When a t-Hf0.5Zr0.5O2 (110) slab in vacuum (P42/nmc, 6 cation layers) (indexed on a 3.6 × 3.6 × 5.2 Å cell, Hf and Zr in alternate planes, 1×2 cell, bare, held to its symmetry) is calculated with r2SCAN+rVV10 (remark: not checked against measurements; keeps its phase only while its symmetry is held; the k-mesh can miss a band edge), the ionization energy averaged over both surfaces is 8.08 eV, the electron affinity E_vac − E_C (avg. of both sides) is 3.96 eV and the computed VBM–CBM gap (counting any surface states) is 4.1 eV.
When gaseous MnCp2 (name: bis(cyclopentadienyl)manganese) is calculated with B2GP-PLYP-D3(BJ)//ωB97X-D3(BJ) (remark: a ground state's spin is unsure), the electronic energy of the sextet relative to the doublet is -0.17 eV.
We ran rev-vdW-DF2 on Bi_3 cluster on monolayer WSe2 (lowest-energy structure found, unreacted with the surface) (remark: the same calculation in r2SCAN+rVV10 missed its lab check) and found that its per-atom dissociation energy of the supported cluster into isolated adatoms is 1.63 eV, its binding energy of one atom to the rest of the adsorbed cluster, relative to an isolated adatom (positive if bound) is 2.22 eV and its average energy per atom needed to remove all atoms of the cluster from the surface to vacuum as free atoms is 1.97 eV.
When an H atom (neighbours In at 1.90 Å (which has 5 O), Zn at 1.92 Å (4 O); nearest O at 2.67 and 2.79 Å) at interstitial H (charge -1; as H on metal; nearest metals In at 1.9 Å, Zn at 1.9 Å, Zn at 2.5 Å, In at 3.2 Å and In at 3.3 Å) in a-InGaZnO4 cooled at a rate of 3 × 10¹² K/s is calculated with HSE06 on r2SCAN geometries (remark: such values missed their lab check, which had only other elements; a learned potential made the glass; usually not the lowest form at this charge; includes a lasting rearrangement of the glass), the ²H QCC (C_Q) is 0.047 MHz and the quadrupolar asymmetry is 0.26.
When the (N_O + V_Al) complex in sapphire (Al2O3) (charge -3, spin 1/2, about C1 symmetry, nucleus: Al with 1 N at 1.82 Å and 5 O at 1.89 to 2.01 Å, 1.82 Å from the atom with the most spin) is calculated with HSE (remark: the isotropic part lacks core polarization), the smallest-magnitude principal component of A(²⁷Al) is -38.2 MHz, the aluminum-27 A-tensor principal value ranked second by magnitude is -40.0 MHz and the largest-magnitude principal value of the ²⁷Al hyperfine tensor is -41.9 MHz.
We ran HSE on Y on In's site in InAl7N8 [Cm] (an ordered alloy) and found that its emission bandwidth at 300 K for electron capture by a center of charge +1 is 0.57 eV.
When I adsorbed on clean Pt(111), coverage 11.2 nm⁻² (0.80 nm² surface cell) is calculated with r2SCAN+rVV10 (remark: a rebuilt layer, which a real surface needn't reach; r2SCAN+rVV10's magnetism here may be an artefact), the broken back-bond count per simulation cell is 9.
When the fcc Cu(111) / D513 Ni2Al3(11-20) junction (bottom layer first, 12 lower to 2 upper surface cells, strain at most 2.8%, close-packed rows parallel) is calculated with r2SCAN + Landauer transport (remark: this method missed its lab check on sharp joins of pure metals; an idealized interface), the resistance-area product is 0.755 fΩ m², the mean electron reflection probability for incidence from the lower Cu is 56.9 %, the average reflection probability of electrons arriving from the overlying Ni2Al3 is 15.8 % and the Landauer conductance per unit cross-sectional area is 0.4810 ×10¹⁵ S/m².
We ran RPBE//rev-vdW-DF2 on splitting of Al(CH3)2F* into co-products Al(CH3)F* and CH3* on the (0001) face of ruthenium (remark: no saddle, as the path falls straight to the products; a reactant or product has no intact minimum) and found that its E_max of the proposed path vs. gas-phase reactant is -0.74 eV.
We ran r2SCAN+rVV10 on the reaction SiH2(g) → SiH2* (addition to dangling bonds; the Si atom bridges the two sites) at two bonded surface atoms (bare Si and bare Si) on otherwise H-covered Si(110) (1.25 nm² cell) (remark: a structure isn't fully relaxed) and found that its change in the product's energy relative to the separated reactants on including ZPE is 0.18 eV.
When gas-phase elimination of an atomic oxygen anion from VO2Cl⁻ to leave VOCl is calculated with ωB97M-V//ωB97X-D3(BJ) (remark: not checked against measurements; unsure, as CCSD(T) disagrees), the 0 K dissociation energy is 6.66 eV.
We ran r2SCAN+rVV10 on wurtzite-structure GaN containing 4.17 at.% calcium and 4.17 at.% titanium relative to total cations (cell and ions relaxed to zero stress, single Ga44Ca2Ti2N48 SQS cell) (remark: not checked against measurements) and found that its static dielectric constant in the c-plane, strain-clamped is 10.04 and its clamped static relative permittivity along the c axis is 11.25.